First-principles data

tetragonal AgAlS4Sn in I-4, neutral S monovacancy (VS) / r2SCAN meta-GGA / change in total supercell magnetisation on introducing a vacancy: 0.00 μ_B
AgScSe2 in R3m, neutral Ag vacancy / r2SCAN meta-GGA / change in total supercell magnetisation on introducing a vacancy: 0.00 μ_B
monoclinic Ag2Al2STe3 in C2, neutral S monovacancy (VS) / r2SCAN meta-GGA / change in total supercell magnetisation on introducing a vacancy: 0.00 μ_B
orthorhombic GeN2Zn, neutral Zn monovacancy (VZn) / r²SCAN+rVV10 / change in total supercell magnetisation on introducing a vacancy: 2 μ_B
hexagonal FeNNa in P63mc, neutral N monovacancy (VN) / r2SCAN meta-GGA / change in total supercell magnetisation on introducing a vacancy: 1 μ_B
rhombohedral Ca2Pt3Si in R-3m, neutral Pt monovacancy (VPt) / r2SCAN meta-GGA / change in total supercell magnetisation on introducing a vacancy: 0.00 μ_B
LaOTeSe2 in P4/nmm, neutral Te vacancy / r²SCAN+rVV10 / change in total supercell magnetisation on introducing a vacancy: 0.00 μ_B
delafossite AgFeO2 in R-3m, neutral O monovacancy (VO) / r²SCAN+U / change in total supercell magnetisation on introducing a vacancy: 0.00 μ_B
B2 MnNi in Pm-3m, neutral Ni vacancy / r2SCAN meta-GGA / change in total supercell magnetisation on introducing a vacancy: -1.37 μ_B
monoclinic InNa4O24Sc3Si8 in P2, neutral O monovacancy (VO) / r2SCAN meta-GGA / change in total supercell magnetisation on introducing a vacancy: 0.00 μ_B
cubic B3Ca4LiN6 in Im-3m, neutral N monovacancy (VN) / r2SCAN meta-GGA (remark: unsure) / change in total supercell magnetisation on introducing a vacancy: 0.00 μ_B
orthorhombic NTa3Zn in Cmcm, neutral N monovacancy (VN) / r2SCAN meta-GGA / change in total supercell magnetisation on introducing a vacancy: 0.00 μ_B